Calculated properties

Crystal & Space group & System & Functional & Remark & Result \\
\hline
PbMgSSe & R3m, no. 160 & (11-20) in-plane biaxial strain of -2.4% & GGA-PBE & - & lowest optical phonon frequency at Γ (imaginary shown as negative) 67.41 cm^-1 \\
Al3Pd3Sc2 & P-4m2, no. 115 & (001) in-plane biaxial strain of +1.5% & GGA-PBE & - & DOS within ~0.2 eV of EF 0.769 states/eV per atom \\
GaIn3Pt2 & P-4m2, no. 115 & under uniaxial strain of +2% in the [100] direction & GGA-PBE & - & c 6.335 Å; density 10.34 g/cm³; mean nearest-neighbour distance 2.731 Å; min. Pt–1NN distance 2.693 Å; maximum distance from Pt to its first-shell neighbors 2.820 Å; average Poisson strain -0.816 % \\
GaScYN3 & P3m1, no. 156 & - & GLLB-SC & - & reciprocal of the direction-averaged inverse hole effective mass 0.710 m0 \\
ThOs2Si2 & I4/mmm & +3% uniaxial strain along [001], other dimensions held & r2SCAN meta-GGA & - & lowest optical phonon frequency at Γ (imaginary shown as negative) 89.52 cm^-1 \\
manganese(II) oxide & I-4m2, no. 119 & - & SCAN & - & magnetic moment per atom 0.00 μ_B/atom \\
W2NbTa & C2/m, no. 12 & C2/m ordering, 44% unlike pairs & PET-MAD-S 1.6 (machine-learned potential) & - & energy per atom referenced to the P2/m atomic arrangement -0.311 meV/atom \\
ScBN2 & P3m1, no. 156 & - & PET-OMat-S (machine-learned potential) & - & enthalpy of formation -0.72 eV/atom \\
GeSc3SbSe7 & P3m1, no. 156 & - & GGA-PBEsol & doubtful: it includes the strain energy of another functional's geometry & enthalpy of formation -1.12 eV/atom \\
SnCuO2 & P4mm & - & PBEsol+D3(BJ) & - & DOS within ~0.2 eV of EF 0.397 states/eV per atom; Fermi velocity averaged over the Fermi surface 3.465 10⁵ m/s \\
AlRuLa2O6 & C2/m, no. 12 & - & RPBE & - & magnetic moment per atom 0.10 μ_B/atom \\
CrKRbO3 & Cmce, no. 64 & - & r2SCAN meta-GGA & - & magnetic moment per atom 0.00 μ_B/atom \\